Simulation summary

intermetallic Fe5CoNi4 in #123 / PET-OMat-S (machine-learned potential) / elastic constant C44: 109.2 GPa / Poisson's ratio (Hill average): 0.302 / longitudinal speed of sound in a polycrystal: 5.526 km/s / transverse speed of sound in a polycrystal: 2.941 km/s / elastic Debye temperature: 437.3 K
sodium yttrium thallium chloride NaYTl2Cl6 in #148 / PET-OMat-S (machine-learned potential) / elastic constant C44: 5.33 GPa / Poisson's ratio (Hill average): 0.340 / longitudinal speed of sound in a polycrystal: 2.408 km/s / transverse speed of sound in a polycrystal: 1.184 km/s / elastic Debye temperature: 126.3 K
zinc niobium fluoride ZnNbF6 in #149 / SevenNet-0 (machine-learned potential) / elastic constant C44: 20.73 GPa / Poisson's ratio (Hill average): 0.306 / longitudinal speed of sound in a polycrystal: 3.563 km/s / transverse speed of sound in a polycrystal: 1.882 km/s / elastic Debye temperature: 261.2 K
intermetallic Ti6Ni7 in #166 / PET-OMat-S (machine-learned potential) / elastic constant C44: 56.82 GPa / Poisson's ratio (Hill average): 0.294 / longitudinal speed of sound in a polycrystal: 6.151 km/s / transverse speed of sound in a polycrystal: 3.321 km/s / elastic Debye temperature: 467.1 K
francium yttrium oxide FrYO2 in #194 / PET-MAD-S 1.6 (machine-learned potential) / elastic constant C44: 10.16 GPa / Poisson's ratio (Hill average): 0.344 / longitudinal speed of sound in a polycrystal: 4.303 km/s / transverse speed of sound in a polycrystal: 2.096 km/s / elastic Debye temperature: 259.9 K
intermetallic WPd7 in #139 / PET-OMat-S (machine-learned potential) / elastic constant C44: 89.28 GPa / Poisson's ratio (Hill average): 0.328
barium tungsten selenide BaW3Se3 in #176 / PET-MAD-S 1.6 (machine-learned potential) / elastic constant C44: 34.81 GPa / highest zone-centre vibration of the computed cell: 224.0 cm⁻¹ / Poisson's ratio (Hill average): 0.268 / longitudinal speed of sound in a polycrystal: 3.115 km/s / transverse speed of sound in a polycrystal: 1.753 km/s / elastic Debye temperature: 204.7 K
intermetallic Mg3IrCu2 in #164 / SevenNet-l3i5 (machine-learned potential) / elastic constant C44: 24.48 GPa / Poisson's ratio (Hill average): 0.375 / longitudinal speed of sound in a polycrystal: 4.344 km/s / transverse speed of sound in a polycrystal: 1.944 km/s / elastic Debye temperature: 262.8 K
thallium manganese tin bromide Tl2MnSnBr6 in #148 / PET-OMat-S (machine-learned potential) / elastic constant C44: 6.96 GPa / Poisson's ratio (Hill average): 0.362 / longitudinal speed of sound in a polycrystal: 2.388 km/s / transverse speed of sound in a polycrystal: 1.109 km/s / elastic Debye temperature: 114.5 K
intermetallic Ru2Cu7Al3 in #156 / PET-MAD-S 1.6 (machine-learned potential) / elastic constant C44: 34.08 GPa / Poisson's ratio (Hill average): 0.357
Cu3TaSSe3 in R3m / PET-OMat-S+D3(BJ) (machine-learned potential) / elastic constant C44: 29.01 GPa / Poisson's ratio (Hill average): 0.254 / longitudinal speed of sound in a polycrystal: 3.490 km/s / transverse speed of sound in a polycrystal: 2.003 km/s / elastic Debye temperature: 239.9 K
HfTa2NbC4 in R3m / PET-OMAD-S (machine-learned potential) / elastic constant C44: 204.4 GPa / Poisson's ratio (Hill average): 0.257 / longitudinal speed of sound in a polycrystal: 6.274 km/s / transverse speed of sound in a polycrystal: 3.586 km/s / elastic Debye temperature: 529.5 K